Computed values

Experiment gives unstrained Al2Pt (Fm-3m) a band gap of 0 eV (a metal, no gap). Al2Pt (Fm-3m) (on the lattice of Al2Cu) was studied in PBEsol, where its theoretical bandgap equals 0.00 eV.
InBN2 (Cm) was studied in PBEsol, where its theoretical bandgap equals 0.87 eV.